When the 48 Ga atoms in indium gallium oxide (amorphous, 1 In per 2 Ga) (pristine, quenched model 6) is calculated with DFT (r2SCAN) (remark: not checked against measurements; a learned potential made the glass), the SD over atoms of the Ga 1s chemical shift (initial state) is 0.24 eV, the lowest initial-state Ga 1s BE shift relative to the site average is -0.53 eV and the largest positive deviation of the initial-state Ga 1s core-electron binding energy (CEBE) from its mean over the atoms is 0.56 eV.